{"compound": "zinc-blende CdS", "space_group": "F-43m", "system": "iron interstitial (Fe_i)", "method": "r2SCAN", "iron Bader net charge at a total defect charge of +3 [e]": 1.23, "iron Bader net charge at a total defect charge of +2 [e]": 1.03, "iron Bader net charge at a total defect charge of +1 [e]": 0.70}
{"compound": "W(110) with a terrace F density of 0.9 per nm²", "system": "etch step *WOF + *F → WOF2(g) (the W is an adatom, and takes F from the terrace), 1.13 nm² supercell", "method": "transition-state theory on RPBE//r²SCAN+rVV10", "remark": "not checked against measurements; a higher saddle may lie on the way; the products lie above the transition state", "log10[k(25 °C)/s⁻¹] for crossing the barrier": 6.5, "log10[k(250 °C)/s⁻¹] for crossing the barrier": 9.2, "log10[k(600 °C)/s⁻¹] for crossing the barrier": 10.6}
{"compound": "baddeleyite (ZrO2)", "system": "gallium on the zirconium site (Ga_Zr), charge 0, spin 1/2, about C1 symmetry, nucleus: Ga with 6 O at 1.91 to 2.16 Å, part of the defect, 2.16 Å from the atom with the most spin", "method": "PBEsol on HSE06 geometries", "remark": "a lower, rearranged state exists; the isotropic part lacks core polarization", "Fermi contact term for ⁶⁹Ga [MHz]": -48.8, "⁶⁹Ga anisotropic hyperfine parameter b (A∥ = a + 2b) [MHz]": -0.79}
{"compound": "VN", "space_group": "P-6m2", "system": "vacancy-assisted iron migration, on the V sublattice, in a pair with one V vacancy", "method": "optB86b-vdW on r²SCAN geometries", "local magnetic moment on Fe in the most stable configuration [μB]": 2.04}
{"compound": "α-quartz SiO2", "space_group": "P3_221", "system": "fluorine–vacancy defect pair (F_O–V_O), total magnetic moment 0 μB for q = +3 and 1 μB for q = +2, metastable configuration at q = +3", "method": "DD-r²SCAN", "remark": "one charge is never the lowest (negative U); the pair isn't bound at some charges; an unsure charge correction; such values missed their lab check", "reorganization energy in charge state +3, from the optimized geometry of charge state +2 [eV]": 2.65, "reorganization energy in charge state +2, from the optimized geometry of charge state +3 [eV]": 3.39}
{"compound": "Ge DB backed by three O atoms near the Ge(110)/GeO2 interface", "system": "2.0 Å into the amorphous GeO2 from interface 2, total charge 0, reaction: Ge• + H2 → Ge-H + H", "method": "HISS", "remark": "one path at one site in one model; not checked against measurements", "E_IS relative to neutral DB + H2(g) [eV]": 0.01, "transition-state energy relative to the isolated neutral dangling bond and gas-phase H2 [eV]": 1.04, "ΔE_FS vs. DB⁰ + H2(g) [eV]": 0.95, "reaction energy from isolated reactants to isolated products [eV]": 0.93}
{"compound": "pristine α-Al2O3(1-102)", "system": "ordered monolayer of the thiol C6H6S (R-SH → RS* + H*, R = phenyl, H* on a surface anion), molecular coverage 2.74 nm⁻², 2 per periodic cell", "method": "optB88-vdW on rev-vdW-DF2 geometries", "remark": "not checked against measurements", "SAM formation energy per molecule vs the unfunctionalized surface and gas-phase precursor (negative if exothermic) [eV]": -2.02}
{"compound": "adsorbate-free Ir(111)", "system": "surface Ir atom (bonded to 9 Ir, and to O of the adsorbate; 0.1 Å above the adsorbate-free surface's top heavy atom) beside intact adsorbed tBuOH, surface concentration Γ = 0.98 nm⁻²", "method": "RPBE ΔSCF on r²SCAN+rVV10 geometries", "remark": "its lab check passed, but had no case like this", "BE(Ir 4f7/2) relative to the Fermi edge with single-line experimental calibration [eV]": 60.59, "XPS chemical shift of Ir 4f7/2 from the substrate component [eV]": -0.21}
{"compound": "HCHO on Ru(0001) + 1.9 chd/nm² precoverage", "system": "1.59 nm² cell, chd: 1,3-cyclohexadiene", "method": "r²SCAN+rVV10//rev-vdW-DF2", "remark": "the same calculation in rev-vdW-DF2 missed its lab check on clean surfaces; the clean surface's cell may differ in width", "adsorption energy relative to that on the clean surface (positive = destabilized) [eV]": 0.04}
{"compound": "S_C near the interface of SiO2 with the polar (0001) and (000-1) faces of 4H-SiC", "system": "4H-SiC(0001)/SiO2, Si face, interface 1, 1.2 Å inside the SiC, site coordination 4 Si", "method": "r2SCAN", "remark": "one site in one model; the same calculation in HSE06 missed its lab check", "effective correlation energy U_eff at charge state +1 [eV]": 0.07}
{"compound": "a free-standing (100) film of 6 cation layers cut from polar orthorhombic (Pca21) Hf0.5Zr0.5O2", "system": "polar axis c, Hf and Zr in alternate planes, 1×2 cell, bare, doped with 2 Sm for Hf and 1 O vacancy per 51 Å² cell, dopants in the outermost cation layer at the face with the lower vacuum level before doping", "method": "LDA on r²SCAN+rVV10 geometries", "remark": "not checked against measurements; the doped film is only metastable", "Sm solution energy with bixbyite Sm2O3 as source and monoclinic HfO2 as sink [eV per Sm]": -0.225, "doping-induced shift in the vacuum-level offset (high-E_vac side minus low-E_vac side, as assigned before doping) [eV]": 1.28}
{"compound": "Co(Me-amd)2 adsorbed on Co/Si-terminated CoSi2(110)", "system": "Me-amd: N,N'-dimethylacetamidinate", "method": "r²SCAN+rVV10//rev-vdW-DF2", "remark": "the same calculation in rev-vdW-DF2 missed its lab check; may be bound too weakly, as this method favours another spin", "adsorption energy (negative values indicate binding) [eV]": -3.77, "E_f (vs. Co(s), CH4(g), NH3(g), H2(g)) [eV]": 8.07}
{"compound": "the reaction SiCl3CH3* → CH3* + SiCl3* on Si/Ti-terminated Ti5Si3(0001)", "method": "optB88-vdW//rev-vdW-DF2", "remark": "the same calculation in rev-vdW-DF2 missed its lab check; the program warned about an electronic state; only an estimate, as no saddle converged", "activation barrier relative to the adsorbed reactant [eV]": 0.27, "energy of the activated complex relative to the reactant in the gas phase [eV]": -0.81}
{"compound": "CH4 adsorbed at the bare (110) facet of InAs", "system": "adsorbed without dissociation, 0.64/nm²", "method": "r²SCAN+rVV10", "surface deformation energy [eV]": 0.00, "deformation energy of the adsorbate [eV]": 0.00, "interaction energy between the distorted adsorbate and distorted surface [eV]": -0.21, "dispersion component of the adsorption energy from the nonlocal correlation functional [eV]": -0.11, "change in zero-point energy upon adsorption [eV]": 0.02, "highest harmonic ν̃ of the adsorbate [cm^-1]": 3133}
{"compound": "rutile TiO2", "system": "chromium on the titanium site (Cr_Ti), spin magnetic moments of 2 and 3 μB in charge states 0 and -1, respectively", "method": "DD-r²SCAN", "remark": "depends on the cell's size; the host also self-traps holes; from an extrapolated curve; such barriers missed their lab check, and real ones can be far lower", "classical barrier for hole capture at charge state -1 (configuration-coordinate diagram) [eV]": 0.01}
{"compound": "cubic Y2O3", "space_group": "Ia-3", "system": "hafnium–vacancy defect pair (Hf_Y–V_Y), most favourable atomic arrangement for each defect charge", "method": "HSE06", "remark": "not checked against measurements", "Ω_rel for q = -2 with E_F at the valence-band maximum [Å^3]": 2.9, "Ω_rel for q = -2 with E_F at the conduction-band minimum [Å^3]": -6.4, "min. slope of formation energy vs. (001) biaxial tensile strain across orientational variants of the defect, q = -2, E_F = VBM [meV/%]": -58, "largest (most positive) strain derivative of the formation energy among defect orientations, (001) biaxial tension, charge state -2, Fermi level at the valence band maximum [meV/%]": -2, "lowest slope of formation energy vs. tensile strain among defect orientations, uniaxial stress along [110], charge -2, Fermi level at the valence band maximum [meV/%]": -64, "maximum strain derivative of the defect formation energy over orientations, uniaxial tension along [110], charge state -2, Fermi level at the VBM [meV/%]": 46}